Simulation summary

formula; symmetry; system; functional; remark; result
(0 1 0)-oriented W₃GeSi₅ surface; Fmm2; 6.9 Å film; LDA; -; average DOS within approximately ±0.2 eV of the Fermi level 0.717 states/eV per atom
MoP; P63/mmc; (10-10) surface, 11.1 Å film; LDA; -; average DOS within approximately ±0.2 eV of the Fermi level 0.538 states/eV per atom
rock-salt InN; Fm-3m; -; PBE; doubtful; average DOS within approximately ±0.2 eV of the Fermi level 0.016 states/eV per atom
ScGe; Cmcm; (110) surface, 11.1 Å film; LDA; -; average DOS within approximately ±0.2 eV of the Fermi level 0.557 states/eV per atom
(1 0 0)-oriented orthorhombic tungsten monophosphide surface; -; 14.2 Å film; LDA; -; average DOS within approximately ±0.2 eV of the Fermi level 0.486 states/eV per atom
Ti2SiGe; -; (010) film, about 7 Å thick (on the ordered crystal's own axes), with Pt for the outermost Ge; r2SCAN; doubtful; average DOS within approximately ±0.2 eV of the Fermi level 0.748 states/eV per atom
zirconium boride; -; (11-20) thin film, about 8 Å thick, with Ti for the outermost Zr; WC; -; average DOS within approximately ±0.2 eV of the Fermi level 0.451 states/eV per atom
(1 1 1)-oriented L12 Pt₃Fe surface; -; 4.5 Å film; r2SCAN; not the ground state; "average DOS within approximately ±0.2 eV of the Fermi level 0.888 states/eV per atom; spin polarization P close to the Fermi level -31.34 %; maximum local spin moment 3.497 Bohr magnetons"
CoAgCu; I4mm; (110) surface, 5.5 Å film; LDA; -; "average DOS within approximately ±0.2 eV of the Fermi level 1.292 states/eV per atom; spin polarization P close to the Fermi level -75.97 %; maximum local spin moment 1.605 Bohr magnetons"
(1 1 0)-oriented HfTa₂C₃ surface; I4/mmm; 4.5 Å film; PBE; -; average DOS within approximately ±0.2 eV of the Fermi level 0.352 states/eV per atom
Ti₃CN₂; P-3m1; -; LDA; -; average DOS within approximately ±0.2 eV of the Fermi level 0.364 states/eV per atom
elemental antimony; -; (0001) thin film, about 15 Å thick; LDA; -; average DOS within approximately ±0.2 eV of the Fermi level 0.115 states/eV per atom